First-principles data

Task: estimate the r2SCAN+rVV10 result for AlGa3Sb4 (P-43m, #215).
Answer: compression modulus 56 GPa

Q: What does r2SCAN meta-GGA give for Zr4Ca3SrO12 (R3, #146)?
A: The compression modulus is 154 GPa.

Task: estimate the r2SCAN+rVV10 result for U3V2O23Se3 (C2, #5).
Answer: compression modulus 26 GPa

Task: estimate the r2SCAN meta-GGA result for Ti5Ge4N3 (R-3m, #166).
Answer: compression modulus 167 GPa

Q: What does r2SCAN meta-GGA give for Cu3LiSi (Cmcm, #63)?
A: The compression modulus is 125 GPa.

Task: estimate the r2SCAN meta-GGA result for SnIrHfLi (F-43m, #216).
Answer: compression modulus 156 GPa

Task: estimate the r2SCAN meta-GGA result for Ni6Pd5Ge6 (Cmm2).
Answer: compression modulus 157 GPa

Q: What does r2SCAN meta-GGA give for CdPtTi6 (Pm-3, #200)?
A: The compression modulus is 132 GPa.

Task: estimate the r2SCAN meta-GGA result for W2TiO6 (P21/c, #14).
Answer: compression modulus 270 GPa

Q: What does r2SCAN meta-GGA give for HfGeTe (P4/nmm, #129)?
A: The compression modulus is 40 GPa.

Q: What does r2SCAN+U give for Ti3MnO6 (P1, #1)?
A: The compression modulus is 184 GPa.

Task: estimate the r2SCAN+rVV10 result for V4Al3TlO16 (R-3, #148).
Answer: compression modulus 71 GPa